Crystal; Space group; Case; Functional; Remark; Result
TiP₂O₆F₂; P-3m1; two-dimensional structure, layer count 2; DFT (LDA); -; calculated band gap 2.42 eV
La₅In₂As; I4/mcm; Sn_As center, 1 out of 4; optPBE-vdW; -; density of states within about 0.4 eV of the Fermi level 1.049 states/eV per atom
Y₂Pd₃Pt₃Si; P1; -; SOGGA11; doubtful: it includes the strain energy of another functional's geometry; energy of formation -1.03 eV per atom
BaZnGa; P63/mmc; (11-20) surface, 6.5 Å film; DFT-HSE06; doubtful: it includes the strain energy of another functional's geometry; surface energy 0.64 J/m²
HfZr₂TiSi₄O₁₆; P-4m2; -; DFT-PBEsol; -; energy of formation -3.18 eV per atom
(100) CsRbSb₂S₄ surface; C2; 11.8 Å thick; optPBE-vdW; -; electron affinity 3.08 eV
CaMnFeSi2; I-4m2; -; HSEsol; doubtful; "shear modulus (Hill average) 50.81 GPa; Young's modulus (Hill average) 125.0 GPa; elastic constant C11 138.6 GPa; elastic constant C12 37.49 GPa; elastic constant C13 45.64 GPa; elastic constant C33 165.7 GPa"
La₂Ga₂Sn; P4/mbm; V_Sn⁰ center, 30-atom supercell; DFT-PBEsol; -; density of states within about 0.4 eV of the Fermi level 0.733 states/eV per atom
Ba₃Mg₄Au₄; Immm; Bᵢ⁰ center, 33-atom supercell; r2SCAN+SOC; -; density of states within about 0.4 eV of the Fermi level 0.524 states/eV per atom
NbRhNi₂; Pmmn; Pd_Rh center, 1 out of 8; mBEEF; -; density of states within about 0.4 eV of the Fermi level 0.644 states/eV per atom
La₃Rh₂In₃; P-1; V_La⁰ center (14-fold site), 32-site supercell, all Δμ = 0 relative to the elemental phases; r2SCAN+SOC; doubtful: it includes the strain energy of another functional's geometry; defect formation energy 2.64 eV
SrMgAg2In2; P-3m1; (10-10) surface, 12.3 Å film; DFT-HSE06; -; calculated band gap 0.00 eV